{"compound": "AgIn(SeO4)2", "space_group": "C2/m", "method": "r2SCAN", "highest phonon frequency [cm-1]": 960, "highest longitudinal phonon frequency at gamma [cm-1]": 960, "mean phonon frequency [cm-1]": 368, "Debye temperature of the mean phonon frequency [K]": 705, "widest phonon gap [cm-1]": 254, "zero point energy [meV/atom]": 68.4}
{"compound": "InGaCrF₆", "space_group": "C2, no. 5", "method": "r2SCAN+U and HSE06", "elastic constant (C11) [GPa]": 63.7, "elastic constant (C12) [GPa]": 38.5, "elastic constant (C13) [GPa]": 21.3, "elastic constant (C22) [GPa]": 68.2, "elastic constant (C23) [GPa]": 21.1, "elastic constant (C33) [GPa]": 32.8}
{"compound": "DyCuS₂", "space_group": "Pnma, no. 62", "method": "r2SCAN", "vibrational free energy (50 K) [meV/atom]": 32, "vibrational free energy (100 K) [meV/atom]": 27, "vibrational free energy (200 K) [meV/atom]": 7, "vibrational free energy (298 K) [meV/atom]": -23, "vibrational free energy (600 K) [meV/atom]": -160, "vibrational free energy (1000 K) [meV/atom]": -400}
{"compound": "SrV4O9", "space_group": "P4/n", "system": "at 600 K", "method": "r2SCAN+U", "lattice thermal conductivity [W/(m K)]": 3.7, "isotopically pure lattice thermal conductivity [W/(m K)]": 3.7, "lattice thermal conductivity in 100 nm grains [W/(m K)]": 2.9, "lattice thermal diffusivity [mm²/s]": 1.3, "isochoric heat capacity [MJ/(m³ K)]": 2.83, "heat capacity weighted anharmonic linewidth percent of frequency": 2.9}
{"compound": "MoAl₃", "space_group": "C2/m, no. 12", "method": "r2SCAN+SOC", "remark": "The undoped crystal's own electrons and holes change the coefficient by 10 μV/K or more up to 10²⁰ per cm³ at 300 K, up to 10²¹ at 600 K and up to 10²¹ at 900 K, and the second set's often at heavier doping and lower temperature too. Those values, of which some even have their sign reversed, hang on the overlap, and on giving electrons and holes the same relaxation time. HSE06 gives these bands a gap of 0.09 eV", "undoped conductivity over relaxation time (third, 300 K) [×10¹⁸ per Ω m s]": 1.8, "undoped conductivity over relaxation time (third, 600 K) [×10¹⁸ per Ω m s]": 3.5, "undoped conductivity over relaxation time (third, 900 K) [×10¹⁸ per Ω m s]": 6.2}
{"compound": "SrZn₅", "space_group": "P6/mmm, no. 191", "method": "r2SCAN", "strongest Raman line [cm-1]": 119}
{"compound": "K₂Se₃", "space_group": "Cmc2₁, no. 36", "system": "electrons as charge carriers", "method": "HSE06+SOC", "Seebeck coefficient at 300 K (doping 1e+18 per cm³) [μV/K]": -476, "Seebeck coefficient at 300 K (doping 1e+19 per cm³) [μV/K]": -282, "Seebeck coefficient at 300 K (doping 1e+20 per cm³) [μV/K]": -113, "Seebeck coefficient at 300 K (doping 1e+21 per cm³) [μV/K]": -18}
{"compound": "CuS2O6F2", "space_group": "P-1", "method": "r2SCAN+rVV10", "nearest neighbours (S–O) [Å]": 1.43, "nearest neighbours (S–F) [Å]": 1.56, "nearest neighbours (Cu–O) [Å]": 1.96}
{"compound": "Ca₅SeS₄", "space_group": "C2/m, no. 12", "method": "r2SCAN", "rms displacement along one axis at 0 K (Ca) [Å]": 0.050, "rms displacement along one axis at 0 K (Se) [Å]": 0.042, "rms displacement along one axis at 0 K (S) [Å]": 0.052}
{"compound": "ZrCoP", "space_group": "Pnma", "system": "holes", "method": "r2SCAN+SOC", "remark": "The undoped crystal's own electrons and holes change the coefficient by 10 μV/K or more up to 10²¹ per cm³ at 300 K, up to 10²¹ at 600 K and up to 10²¹ at 900 K, and the second set's often at heavier doping and lower temperature too. Those values, of which some even have their sign reversed, hang on the overlap, and on giving electrons and holes the same relaxation time. r2SCAN can close a real gap. HSE06 gives these bands no gap", "Seebeck coefficient at 900 K (doping 1e+18 per cm³) [μV/K]": -29, "Seebeck coefficient at 900 K (doping 1e+19 per cm³) [μV/K]": -29, "Seebeck coefficient at 900 K (doping 1e+20 per cm³) [μV/K]": -25, "Seebeck coefficient at 900 K (doping 1e+21 per cm³) [μV/K]": 13}
{"compound": "BaNb₂O₃(PO₄)₂", "space_group": "R3̄c, no. 167", "method": "r2SCAN", "strongest Raman line [cm-1]": 318, "strongest Raman line percent of area": 20, "strongest Raman line efficiency [×10⁻⁹ per cm per sr]": 230, "total Raman efficiency [×10⁻⁹ per cm per sr]": 1200, "mean electronic permittivity": 3.80}
{"compound": "IrPS", "space_group": "P2₁3, no. 198", "system": "at 600 K", "method": "r2SCAN", "cubic forces at classical thermal displacements percent of harmonic": 13, "four phonon percent of heat carrying phonons scattering": 4, "tunnelling percent of conductivity": 0.00}